Calculated properties

According to LAK on r2SCAN geometries, an In atom (bonded to 6 O at 2.11 to 2.32 Å) (the higher in coupling of 2 such) in low-density a-InGaZnO4 model with ρ = 5.53 g·cm⁻³ (undefected host, quenched structure no. 5) (remark: such values missed their lab check, which had only other elements; a learned potential made the glass; the sign means little, as η is near 1) has a QCC C_Q for In-115 of 137 MHz.